DFT results

According to rev-vdW-DF2, the reaction RuF5* + H* → RuF4* + HF* on Ru(0001) precovered with 11.8 H per nm² (1.02 nm² cell) (remark: this method missed its lab check on clean surfaces' barriers; only an estimate, as no saddle converged; the clean surface's value is doubtful) has an energy of the transition state less that on the clean surface, both relative to the gas of 1.52 eV.
At the rev-vdW-DF2 level, the reaction Ru(tmm)(CO)3* → Ru(CH2C(CH)CH2)(CO)3* + H* on Al-terminated RuAl(100) precovered with 22.3 Ru per nm² (1.61 nm² cell, tmm: trimethylenemethane) (remark: this method missed its lab check on clean surfaces' barriers; the program warned about an electronic state; the search may have missed a lower arrangement of the layer; it binds differently on the clean surface) shows an energy of the transition state less that on the clean surface, both relative to the gas of -4.80 eV.
At the r²SCAN+rVV10//rev-vdW-DF2 level, the reaction CH3OH* → CH3O* + H* on Rh(211) precovered with 1.7 hfac per nm² (1.78 nm² cell, hfac: hexafluoroacetylacetonate) (remark: the same calculation in rev-vdW-DF2 missed its lab check on clean surfaces' barriers; the layer has a lower arrangement that the search missed; the search may have missed a lower arrangement of the layer; the slab's lower magnetic state isn't used; the clean surface's cell may differ in width) shows an energy of the transition state less that on the clean surface, both relative to the gas of 0.17 eV.
At the rev-vdW-DF2 level, the elementary step N$_{2}$H$_{4}$* → NH$_{2}$NH* + H* on C$_{6}$H$_{6}$-covered Mo(321) with 1.2 preadsorbed C$_{6}$H$_{6}$ per nm² (slab cell with a surface area of 1.67 nm²) (remark: this method missed its lab check on clean surfaces' barriers; the clean surface's cell may differ in width) shows an energy of the transition state less that on the clean surface, both relative to the gas of 0.06 eV.
According to r²SCAN+rVV10//rev-vdW-DF2, SiH$_{2}$Cl$_{2}$* → SiHCl$_{2}$* + H* on Ni/Si-terminated NiSi(111) with 1.3 iPr-amd per nm² (1.54 nm² cell, iPr-amd: N,N'-diisopropylacetamidinate) (remark: the same calculation in rev-vdW-DF2 missed its lab check on clean surfaces' barriers; the saddle is mainly another motion than the bond's breaking; the clean surface's cell may differ in width) has an energy of the transition state less that on the clean surface, both relative to the gas of -0.10 eV.
According to optB88-vdW//rev-vdW-DF2, the reaction TiF4* + Al* → TiF3* + AlF* on Al-terminated γ-TiAl(110) precovered with 17.5 Al per nm² (slab cell with a surface area of 1.37 nm²) (remark: the same calculation in rev-vdW-DF2 missed its lab check on clean surfaces' barriers; the clean surface's value is doubtful; the barrier may be too low, as DFT didn't follow the whole path) has an energy of the transition state less that on the clean surface, both relative to the gas of 1.24 eV.
At the optB88-vdW//rev-vdW-DF2 level, the surface reaction AlCl3* → AlCl2* + Cl* on CoAl (110), Al/Co-terminated, carrying 6.6 Cl per nm² beforehand (in-plane cell area 0.91 nm²) (remark: the same calculation in rev-vdW-DF2 missed its lab check on clean surfaces' barriers; the saddle has no imaginary mode on a rigid slab; the layer rearranges into a higher form than its reference, and a lower one may exist) shows an energy of the transition state less that on the clean surface, both relative to the gas of 1.23 eV.
At the RPBE//rev-vdW-DF2 level, SiHCl$_{3}$* dissociation to SiCl$_{3}$* + H* over I-precovered (5.9 nm⁻²), Si-terminated C54-TiSi$_{2}$(111) (slab cell with a surface area of 1.36 nm²) (remark: the layer has a lower arrangement that the search missed; the barrier may be too high, as the path starts above the reactants' lowest state; the surface itself rearranges; the layer rearranges into a higher form than its reference, and a lower one may exist; the clean surface's value is doubtful) shows an energy of the transition state less that on the clean surface, both relative to the gas of 2.54 eV.
At the optB88-vdW//rev-vdW-DF2 level, the decomposition of Ni(CH$_{2}$CHCH$_{2}$)$_{2}$* to Ni(CH$_{2}$CHCH$_{2}$)(CH$_{2}$CHCH)* + H* over Al/Ni-terminated NiAl(110) in the presence of coadsorbed CH$_{3}$ (6.4 nm⁻²) (slab cell with a surface area of 0.94 nm²) (remark: the same calculation in rev-vdW-DF2 missed its lab check on clean surfaces' barriers; the barrier may be far too high, as the path may not begin at the reactant's lowest pose; it binds differently on the clean surface) shows an energy of the transition state less that on the clean surface, both relative to the gas of 0.75 eV.
According to rev-vdW-DF2, MoOCl$_{4}$* → MoCl$_{4}$* + O* on I-precovered, Si-terminated Mo$_{3}$Si(110) (5.2 I/nm²) (slab cell with a surface area of 1.35 nm²) (remark: this method missed its lab check on clean surfaces' barriers; the layer rearranges into a higher form than its reference, and a lower one may exist; it binds differently on the clean surface) has an energy of the transition state less that on the clean surface, both relative to the gas of 2.00 eV.
At the r²SCAN+rVV10//rev-vdW-DF2 level, the surface step Cu(dmap)2* → Cu(CH$_{3}$N(CH$_{3}$)CH$_{2}$C(CH$_{3}$)O)(dmap)* + H* on the Al-terminated θ-CuAl$_{2}$(001) surface with a precoverage of 2.7 CH$_{3}$CH(CH$_{2}$)CH$_{3}$ per nm² (1.83 nm² cell, dmap: 1-dimethylamino-2-propoxide) (remark: the same calculation in rev-vdW-DF2 missed its lab check on clean surfaces' barriers; the surface itself rearranges; the search may have missed a lower arrangement of the layer; it binds differently on the clean surface) shows an energy of the transition state less that on the clean surface, both relative to the gas of 0.22 eV.
At the optB88-vdW//rev-vdW-DF2 level, the reaction SiH2Cl2* → SiHCl2* + H* on Si-terminated NbSi2(10-12) precovered with 6.5 Br per nm² (1.53 nm² cell) (remark: the same calculation in rev-vdW-DF2 missed its lab check on clean surfaces' barriers; the surface itself rearranges; the layer rearranges into a higher form than its reference, and a lower one may exist; it binds differently on the clean surface) shows an energy of the transition state less that on the clean surface, both relative to the gas of 1.64 eV.